When perovskite strontium tantalum oxynitride is calculated with HSE06, the theoretical minimum direct band gap is 2.05 eV and the theoretical Eg^SOC is 1.93 eV. Experimentally, it has a band gap of 2.2 eV (perovskite) and an optical gap of 2.1 eV (perovskite, powder, 298 K, diffuse reflectance onset). We ran r2SCAN+rVV10 on Cd3ZnSe4 (#215) and found that its magnetic moment per atom is 0.0 μB/atom. When the YCo2Ge2(103) surface (#139) (spin-restricted) is calculated with r2SCAN, the surface energy per unit area is 1.5 J m⁻². We ran r2SCAN+rVV10, averaged at 300 K on Zn2BeO3 (#44) and found that its avg. mh* is 1.30 m₀. When the (001) surface of rock-salt YSb (Fm-3m) is calculated with r2SCAN, the surface energy per unit area is 0.6 J m⁻². We ran r2SCAN on the (001) surface of Zr3BS3 (P21/m) and found that its surface energy per unit area is 0.4 J m⁻². When Pb15NbTe24 (#1) is calculated with r2SCAN+rVV10, the magnetic moment per atom is 0.0 μB/atom. When MgZnGe (#62) is calculated with r2SCAN+rVV10, the formation energy is -0.1 eV per atom. We ran r2SCAN on the LiMg3Rh2(01-11) surface (#164) and found that its surface energy per unit area is 1.2 J m⁻². We ran RPBE on the (010) surface of LaIrIn2 (Cmcm) (remark: on (010), nearest to In and La) and found that its dissociative adsorption barrier of gas-phase H2 (RPBE) is 0.34 eV and its RPBE energy of the H2 dissociation transition state relative to the gas-phase molecule and clean surface is 0.34 eV. When Ca4Al6CrO16 (I-4) is calculated with HSE06, the theoretical energy gap is 4.4 eV. When pyrochlore neodymium zirconium oxide is calculated with G0W0@r2SCAN (remark: 4f levels left out), the theoretical G0W0 band gap is 5.58 eV.